{"compound": "gas-phase reaction TaCl4(OMe) → TaHCl4 + HCHO", "method": "r2SCAN-D4//PBE0-D3(BJ)", "remark": "not checked against measurements", "reaction enthalpy ΔH_r at T = 298 K [kJ/mol]": 249.4}
{"compound": "gas-phase reaction BMe2(NHiPr) → BHMe2 + HN=CMe2", "method": "ωB97M-V//PBE0-D3(BJ)", "remark": "not checked against measurements", "reaction enthalpy ΔH_r at T = 298 K [kJ/mol]": 215.1, "reaction free energy at 298 K and 1 bar [kJ/mol]": 160, "reaction free energy at 500 K and 1 bar [kJ/mol]": 122, "reaction free energy at 700 K and 1 bar [kJ/mol]": 84}
{"compound": "the gas-phase ligand exchange In(CH3)3 + SiH(CH3)3 → InH(CH3)2 + Si(CH3)4", "method": "PW6B95-D3(BJ)//ωB97X-D3(BJ)", "remark": "not checked against measurements", "enthalpy change of the reaction at 298 K [kJ/mol]": -24.9}
{"compound": "the gas-phase ligand exchange SiH2Cl2 + SiH2Cl2 → SiHCl3 + SiH3Cl", "method": "r2SCAN-D4//ωB97X-D3(BJ)", "remark": "not checked against measurements", "enthalpy change of the reaction at 298 K [kJ/mol]": -0.5}
{"compound": "TiF₄ + SiF₂ → Ti(SiF₃)F₃ (insertion, gas phase)", "method": "r2SCAN-D4//ωB97X-D3(BJ)", "remark": "the same calculation in ωB97M-V missed its lab check on transition metals' reaction enthalpies", "enthalpy change of the reaction at 298 K [kJ/mol]": -85.0}
{"compound": "gas-phase reaction Al(CH3)2F → Al(CH3)2 + F", "method": "PBE0-D3(BJ)", "remark": "not checked against measurements", "reaction enthalpy Δ_rH at T = 298 K [kJ/mol]": 644.7, "entropy change of the reaction at 298 K and 1 bar [J/(mol K)]": 129}
{"compound": "gas-phase reaction tmeda → CH3N(CH3)CH2CH2 + N(CH3)2", "system": "tmeda: tetramethylethylenediamine", "method": "RPBE//PBE0-D3(BJ)", "remark": "not checked against measurements", "reaction enthalpy Δ_rH at T = 298 K [kJ/mol]": 253.9}
{"compound": "gas-phase reaction Al(CH3CH(CH2)CH3)2(N(CH3)2) → Al(CH3CH(CH2)CH3)(CH3CHCH2)(N(CH3)2) + CH3", "method": "ωB97M(2)//PBE0-D3(BJ)", "remark": "not checked against measurements", "reaction enthalpy Δ_rH at T = 298 K [kJ/mol]": 344.3}
{"compound": "gas-phase reaction CH3N(CH3)CHCHN(CH3)CH3 → CH3N(CH3)CHCHNCH3 + CH3", "method": "optB88-vdW//PBE0-D3(BJ)", "reaction enthalpy Δ_rH at T = 298 K [kJ/mol]": 221.9}
{"compound": "the gas-phase reaction Al(C2H5)2Cp → AlH(C2H5)Cp + C2H4", "method": "r2SCAN-D4//PBE0-D3(BJ)", "remark": "the same calculation in ωB97M-V missed its lab check", "reaction enthalpy Δ_rH at T = 298 K [kJ/mol]": 124.2}
{"compound": "MoO₂F₂ + SiH₃N(CH₃)₂ → MoO₂(N(CH₃)₂)F + SiH₃F (ligand exchange, gas phase)", "method": "ωB97M-V//ωB97X-D3(BJ)", "remark": "not checked against measurements", "enthalpy change of the reaction at 298 K [kJ/mol]": -59.8, "ΔG_r at 1 bar and 100 °C [kJ/mol]": -55.4, "ΔG_r at 1 bar and 200 °C [kJ/mol]": -53.9, "ΔG_r at 1 bar and 300 °C [kJ/mol]": -52.3, "ΔG_r at 1 bar and 400 °C [kJ/mol]": -50.7}
{"compound": "vapor-phase conversion of InF₃ and Si₂H₆ into InHF₂ and SiH₃SiH₂F by exchange of ligands", "method": "PBE0-D3(BJ)//ωB97X-D3(BJ)", "remark": "not checked against measurements", "enthalpy change of the reaction at 298 K [kJ/mol]": -99.1}
{"compound": "the gas-phase protolysis RuCp2 + HI → RuCpI + CpH", "method": "ωB97M-V//ωB97X-D3(BJ)", "remark": "this method missed its lab check on transition metals' reaction enthalpies", "enthalpy change of the reaction at 298 K [kJ/mol]": 176.7, "ΔG_r at 1 bar and 100 °C [kJ/mol]": 146.5, "ΔG_r at 1 bar and 200 °C [kJ/mol]": 139.1, "ΔG_r at 1 bar and 300 °C [kJ/mol]": 131.9, "ΔG_r at 1 bar and 400 °C [kJ/mol]": 124.9}
{"compound": "gas-phase reaction SnMe(NMe2)3 + HF → SnMeF(NMe2)2 + HNMe2", "method": "ωB97M(2)//PBE0-D3(BJ)", "remark": "not checked against measurements", "reaction enthalpy ΔH_r at T = 298 K [kJ/mol]": -69.5}
{"compound": "gas-phase reaction Mo(NtBu)2(StBu)2 + NH3 → Mo(NtBu)2(NH2)(StBu) + tBuSH", "method": "PBE0-D3(BJ)", "remark": "not checked against measurements", "reaction enthalpy ΔH_r at T = 298 K [kJ/mol]": 56.9, "ΔrS(298 K, 1 bar) [J/(mol K)]": 50}
{"compound": "the gas-phase reaction SnH3(NHMe) → SnH2 + MeNH2", "method": "PBE0-D3(BJ)", "remark": "not checked against measurements", "reaction enthalpy ΔH_r at T = 298 K [kJ/mol]": 67.9, "ΔrS(298 K, 1 bar) [J/(mol K)]": 141}